First-principles data

At the PBEsol level, W_Mo in monoclinic MoRb2O2S2 (No. 15) (1 out of 4) shows a calculated largest gap near EF of 2.195 eV and a calculated occupied-unoccupied gap of 2.195 eV. According to r²SCAN+SOC, Ge substituting for B in SrInB2O6 (R-3) (1 in 8) has an electronic density of states near the Fermi level (within about 0.4 eV) of 0.435 states/eV per atom. According to HSE12s, the (001) surface plane of monoclinic FeY2C2 (No. 12) (slab thickness = 16.9 Å) has a calculated VBM–CBM gap of 0.00 eV. According to GW (G₀W₀@HSE06), orthorhombic calcium orthostannate (No. 55) has a calculated largest gap near EF of 5.243 eV and a calculated occupied-unoccupied gap of 5.243 eV. When it is measured, the band gap is 5.05 eV. At the HSE06 level, the (100) surface plane of orthorhombic ZnTa2Ti2 (No. 69) (slab thickness = 6.9 Å) shows an E_vac − EF of 3.94 eV. According to LDA, the (11-20) surface plane of trigonal InCr2Cl6 (No. 162) (slab thickness = 12.4 Å) has an E_vac − E_CBM of 5.60 eV. According to r²SCAN+rVV10, the (110) surface of HfTe4 (P4/mcc) (18.4 Å film) has an E_vac − EF of 4.53 eV. At the LDA level, TiCu3Al2 (P63/mmc) shows an electronic density of states near the Fermi level (within about 0.4 eV) of 0.465 states/eV per atom. At the HSE06 level, Ga substituting for Sn in SrMgAlSn2 (I-4m2) (1 in 10) shows an electronic density of states near the Fermi level (within about 0.4 eV) of 0.344 states/eV per atom. According to HSE06, the (100) surface plane of tetragonal RhCaSiN (No. 129) (slab thickness = 5.8 Å) (remark: doubtful: it includes the strain energy of another functional's geometry) has a surface energy per unit area of 1.52 J/m2. According to MS-PBEl, S_Cl (site 2 of 2) in rhombohedral In2YRbCl6 (No. 146) (1 out of 24) has a net spin magnetic moment per cell of 1 Bohr magnetons and a largest local spin magnetic moment μ_spin of 0.364 Bohr magnetons. According to LDA, Zr4S2Se5Te (P3m1) has an electronic density of states near the Fermi level (within about 0.4 eV) of 0.197 states/eV per atom. According to PBEsol, As_P in tetragonal SnZn2SiP4 (No. 82) (1 out of 16) has a substitution energy of 0.23 eV. According to r2SCAN, the (110) surface plane of cubic Ga6CrLa2 (No. 225) (slab thickness = 9.4 Å) (remark: not the ground state) has an electronic density of states near the Fermi level (within about 0.2 eV) of 0.450 states/eV per atom, a DOS spin polarization near EF of 2.29 % and a largest local spin magnetic moment μ_spin of 3.755 Bohr magnetons. According to HSE06, Sc2HfZr3Zn6 (I4mm) has a formation enthalpy of -0.31 eV/atom. According to HISS+SOC, the (11-20) surface plane of rhombohedral InZnPtBa (No. 160) (slab thickness = 4.5 Å) has an E_vac − EF of 2.85 eV.